Within PET-OMAD-S (machine-learned potential), Pt₄Ta₃V [#139] is found to have an atomic volume of 15.3 Å³/atom.
Mo₅Ta [#65] (at 15 GPa) was studied in EAM (force field), where its atomic volume equals 15.1 Å³/atom.